Simulation summary

## a free-standing (010) film of 6 cation layers cut from polar orthorhombic (Pca21) Hf0.5Zr0.5O2, polar axis c, Hf and Zr in alternate planes, 2×1 cell, bare, doped with 2 Y for Hf and 1 O vacancy per 53 Å² cell, dopants in the middle layers
PBEsol on r2SCAN+rVV10 geometries results
remark: not checked against measurements; includes a rearrangement of a face
solution energy (taking up bixbyite Y2O3 and giving off monoclinic HfO2): -0.158 eV per Y
magnitude of the change on doping in the vacuum-level step: 0.10 eV